Computed values

Cu2 K1 O4 P1 (I-42m, no. 121) by TASK => calculated lowest direct band-gap energy E_dir 1.588 eV
Cu1 Fe3 (P4/mmm, no. 123), using the Fe₃Ir cell parameters by DFT (PBEsol) => mean nearest-neighbour (NN) spacing 2.516 Å, mean distance between the copper site and the 8 closest atoms 2.516 Å
Cu2HgSnTe4 (Ama2) by hybrid DFT (HSE06) => calculated electronic band gap 0.46 eV
FeCo2Pt5 (Cm) by EAM (force field) => polycrystalline shear wave velocity 2.000 km s⁻¹, Debye temperature Θ_D from the average sound velocity 282.8 K
PdPtSe2O6 (P-1), -3% uniaxial strain along [001], other dimensions held by hybrid DFT (HSE06) => calculated electronic band gap 2.50 eV
AgFeSnSe4 (Imma) by DFT (PBEsol) => compression modulus 71 GPa
Fe4 Ga1 Ni2 Pb1 (P-4m2, no. 115) by SevenNet-l3i5 (machine-learned potential) => ΔH_f 0.06 eV per atom
Ag3 Cu1 Li1 Zn4 (Imm2, no. 44), (010) biaxial strain, ε = +0.5% by PET-OMat-S (machine-learned potential) => volume per atom 15.4 A^3/atom